Simulation summary

Crystal & Symmetry & System & Method & Remark & Result & experimental value \\
\hline
rhombohedral Li4Ge7O16 & No. 166 & - & r2SCAN & - & decomposition energy (negative if stable) 36 meV/atom & - \\
Na2Ni(SeO4)2·2H2O & P-1 & - & r2SCAN+U+rVV10 & - & enthalpy of formation -1.25 eV/atom & - \\
ScRu2Cu3Zn4 & P4/mmm & - & r2SCAN & - & bulk elastic modulus 143 GPa & - \\
Cs2BeAs2 & C2/c & - & HSEsol & - & enthalpy of formation -0.39 eV/atom & - \\
tetragonal BeFeO4 (beryllium iron oxide) & No. 82 & - & PBE & - & cell volume per atom 13.9 Å³ per atom & - \\
VF3 & R-3c & - & r2SCAN+U+rVV10 & - & maximum local magnetic moment 1.55 Bohr magnetons; magnetization 0.49 T; energy of the lowest non-ferromagnetic order relative to the ferromagnetic state 1 meV per magnetic atom & - \\
monoclinic As2S3 & No. 5 & - & r2SCAN+rVV10 & - & theoretical density 3.40 g/cm3; decomposition energy (negative if stable) 9 meV/atom; cohesive energy (E_coh) 3.23 eV/atom & As2S3 (monoclinic, P21/c): density = 3.46 g/cm³ (298 K); As2S3 (phase not stated): cohesive energy = 3.32 eV per atom (heats of formation) \\
monoclinic K6LaSb3 (potassium lanthanum antimonide) & No. 12 & - & r2SCAN+rVV10 & - & enthalpy of formation -0.67 eV/atom & - \\
monoclinic BaY2F8 (barium yttrium fluoride) & No. 12 & - & HSE06 & - & net spin moment 0.00 μB per atom & - \\
hexagonal ErCl3 (erbium chloride) & No. 193 & - & HSE06 & 4f levels left out & calculated direct gap E_g^dir 4.83 eV & - \\
trigonal ordered K0.5Na0.5ZnP & No. 164 & - & r2SCAN & - & cell volume per atom 21.9 Å³ per atom & - \\
hexagonal KCdP (potassium cadmium phosphide) & No. 194 & element: K & PBEsol, harmonic & - & lowest Γ-point optical phonon frequency (PBEsol, negative if imaginary) 47 cm^-1; GGA-PBEsol frequency of the top Gamma-point phonon excluding the LO shift 279 cm^-1; lowest cell-doubling zone-boundary phonon frequency from PBEsol (imaginary frequencies given as negative) 31 cm^-1; PBEsol minimum phonon frequency ω_min (negative if imaginary, otherwise set to 0) 0 cm^-1; PBEsol highest phonon frequency ω_max 330 cm^-1; average phonon frequency (PBEsol) 141 cm^-1 & - \\